Computed values

compound; symmetry; case; functional; remark; result
Zr₄HfN₅; R3̄m, rhombohedral; -; DFT (LDA); -; average DOS within approximately ±0.4 eV of the Fermi level 0.325 states/eV per atom
Ni₅Pt₃Si₈; Cm, monoclinic; neutral Si on the Ni site (site 2 of 4), 32-atom simulation cell; DFT-PBE; -; average DOS within approximately ±0.4 eV of the Fermi level 0.305 states/eV per atom
Al₂Ru₂LaB; P4/mmm, tetragonal; Cu incorporated on the Ru sublattice, substitution level 1/8; DFT-PBE; -; average DOS within approximately ±0.4 eV of the Fermi level 0.477 states/eV per atom
Ti₂Hf₃N₅; Immm, orthorhombic; -; r²SCAN+rVV10; -; average DOS within approximately ±0.4 eV of the Fermi level 0.388 states/eV per atom
CuRh; P4/mmm; -; DFT-PBEsol; doubtful; average DOS within approximately ±0.4 eV of the Fermi level 1.438 states/eV per atom
Sn₂S₂SeTe; P1, triclinic; As incorporated on the S sublattice (site 4 of 4), substitution level 1/8; rVV10; -; average DOS within approximately ±0.4 eV of the Fermi level 0.362 states/eV per atom
W2RuIrO8; Cmm2; neutral Ru-on-W antisite (site 2 of 2), 24-atom cell; DFT-PBE; doubtful: the average over energy may be far from the value at the Fermi level itself, and can even change the other way; average DOS within approximately ±0.4 eV of the Fermi level 0.343 states/eV per atom
Hf4CN3; Cmmm; -; DFT-PBEsol; -; average DOS within approximately ±0.4 eV of the Fermi level 0.251 states/eV per atom
Ni₃Co₄Mn; P4̄m2, tetragonal; Fe incorporated on the Co sublattice (site 3 of 3), Fe doping level: 25%; SCAN; -; "average DOS within approximately ±0.4 eV of the Fermi level 0.779 states/eV per atom; spin polarisation in the vicinity of the Fermi level -55.90 %; total magnetization of the cell 13.21 μB; maximum spin magnetic moment on a single atom 3.442 μB"
Ag₂Na; P6/mmm, hexagonal; Cu incorporated on the Ag sublattice, substitution level 1/18; DFT-PBEsol; -; average DOS within approximately ±0.4 eV of the Fermi level 0.268 states/eV per atom
TaSe₂; P6₃/mmc, hexagonal; vanadium incorporated on the Ta sublattice, substitution level 1/8; DFT-PBE; -; "average DOS within approximately ±0.4 eV of the Fermi level 0.580 states/eV per atom; spin polarisation in the vicinity of the Fermi level -0.28 %; total magnetization of the cell 2.184 μB; maximum spin magnetic moment on a single atom 1.600 μB"
PbPdSr₄; Pmn2₁, orthorhombic; -; DFT-r2SCAN; -; average DOS within approximately ±0.4 eV of the Fermi level 0.521 states/eV per atom
WHfS₂Se₂; P3m1, trigonal; neutral vacancy on the Se sublattice (next to 3 W), 24-atom simulation cell; r²SCAN+rVV10; -; average DOS within approximately ±0.4 eV of the Fermi level 0.238 states/eV per atom
Zr₃HfC₃N; R3m, rhombohedral; W incorporated on the Hf sublattice, substitution level 1/4; DFT-r2SCAN; -; average DOS within approximately ±0.4 eV of the Fermi level 0.218 states/eV per atom
WNbSe₄; P6̄m2, hexagonal; -; rVV10; -; average DOS within approximately ±0.4 eV of the Fermi level 0.415 states/eV per atom
ZrHfAl₄C₅; Cm, monoclinic; -; DFT-r2SCAN; -; average DOS within approximately ±0.4 eV of the Fermi level 0.138 states/eV per atom
GaAl₂Rh₃Th₃; Amm2, orthorhombic; -; DFT (LDA); -; average DOS within approximately ±0.4 eV of the Fermi level 0.659 states/eV per atom
PdCdLi₂; Fm3̄m, cubic; In incorporated on the Cd sublattice, In doping level: 12.5%; DFT-r2SCAN; doubtful; average DOS within approximately ±0.4 eV of the Fermi level 0.308 states/eV per atom
Al₂NiCo; P4/mmm, tetragonal; -; DFT-PBE; -; "average DOS within approximately ±0.4 eV of the Fermi level 0.478 states/eV per atom; spin polarisation in the vicinity of the Fermi level 11.83 %; maximum spin magnetic moment on a single atom 0.542 μB"
SnGe₃; Cm, monoclinic; neutral vacancy on the Ge sublattice (site 8 of 9), 24-atom simulation cell; DFT-PBEsol; -; average DOS within approximately ±0.4 eV of the Fermi level 0.257 states/eV per atom
Cu₂SrSb₂; P4/nmm, tetragonal; neutral vacancy on the Cu sublattice (4-fold site), 30-atom simulation cell; DFT-PBEsol; -; average DOS within approximately ±0.4 eV of the Fermi level 0.308 states/eV per atom
rock-salt HfN; Fm-3m; -; optB86b-vdW; -; average DOS within approximately ±0.4 eV of the Fermi level 0.298 states/eV per atom
Li2AgP; P63/mmc; Cd substituting for Li, 25% Cd; DFT (LDA); -; average DOS within approximately ±0.4 eV of the Fermi level 0.207 states/eV per atom
Chevrel-phase Mo₆LaS₈; -; neutral interstitial S, 30-atom simulation cell; DFT-r2SCAN; doubtful; average DOS within approximately ±0.4 eV of the Fermi level 0.264 states/eV per atom
AuPd₂; Immm, orthorhombic; neutral vacancy on the Au sublattice, 27-atom simulation cell; DFT-PBEsol; doubtful; average DOS within approximately ±0.4 eV of the Fermi level 1.136 states/eV per atom
MoNbS₄; P6̄m2, hexagonal; Sc incorporated on the Nb sublattice, substitution level 1/4; GFN1-xTB (tight binding); -; average DOS within approximately ±0.4 eV of the Fermi level 0.381 states/eV per atom
GaZn₃Ag₈Li₄; Pm3̄m, cubic; -; DFT-PBE; doubtful: the k-mesh, or the interpolation on it, may be too coarse; average DOS within approximately ±0.4 eV of the Fermi level 0.299 states/eV per atom
Si₅C₃Ge₂; Cm, monoclinic; Ga incorporated on the Si sublattice (site 5 of 5), Ga doping level: 10%; DFT-PBEsol; -; average DOS within approximately ±0.4 eV of the Fermi level 0.143 states/eV per atom
Si₅C₄Ge; Cm, monoclinic; N incorporated on the C sublattice (site 4 of 4), N doping level: 12.5%; DFT-r2SCAN; -; average DOS within approximately ±0.4 eV of the Fermi level 0.129 states/eV per atom
KScNb2O6; P4/mmm; -; DFT-PBE; -; average DOS within approximately ±0.4 eV of the Fermi level 0.496 states/eV per atom
B1 ZrN; -; F incorporated on the N sublattice, substitution level 1/16; DFT-r2SCAN; -; average DOS within approximately ±0.4 eV of the Fermi level 0.317 states/eV per atom
Ge₃Si₂C₃; P3m1, trigonal; -; GFN1-xTB (tight binding); -; average DOS within approximately ±0.4 eV of the Fermi level 0.130 states/eV per atom